Computed values

Within r2SCAN+rVV10, a substrate-free Hf0.5Zr0.5O2 film with a thickness of 3 cation layers, cut parallel to the (111) plane of the polar Pca21 crystal (polar c axis, alternating Hf/Zr planes, (1×2) surface cell, 1 O²⁻ added to the positive face and as many removed from the negative face per 91 Å²) (remark: not checked against measurements) is found to have a mean metal–ligand bond distance ⟨d⟩ in metal layer 1 numbered from the positive polar face of 2.102 Å, a mean metal–ligand bond distance ⟨d⟩ in metal layer 2 numbered from the positive polar face of 2.136 Å and a mean metal–ligand bond distance ⟨d⟩ in metal layer 3 numbered from the positive polar face of 2.112 Å.
Within r2SCAN+rVV10, a Pbcn HfO2 (100) slab in vacuum (6 cation layers) (Miller indices refer to a 4.9 × 5.7 × 5.2 Å cell, 1 O per 30 Å² cell on each surface replaced by 2 F each) (remark: not checked against measurements) is found to have an average nearest-neighbour bond length in cation plane 1 counted inwards from the surface (mean of upper and lower faces) of 2.027 Å, an average nearest-neighbour bond length in cation plane 2 counted inwards from the surface (mean of upper and lower faces) of 2.080 Å and an average nearest-neighbour bond length in cation plane 3 counted inwards from the surface (mean of upper and lower faces) of 2.081 Å.
Within r2SCAN+rVV10, a free-standing (001) film of 6 cation layers cut from antipolar orthorhombic (Pbca) ZrO2 (indexed on a 10.1 × 5.3 × 5.1 Å cell, at +1.5% biaxial strain, bare) (remark: not checked against measurements) is found to have an average nearest-neighbour bond length in cation plane 1 counted inwards from the surface (mean of upper and lower faces) of 2.065 Å, an average nearest-neighbour bond length in cation plane 2 counted inwards from the surface (mean of upper and lower faces) of 2.171 Å and an average nearest-neighbour bond length in cation plane 3 counted inwards from the surface (mean of upper and lower faces) of 2.160 Å.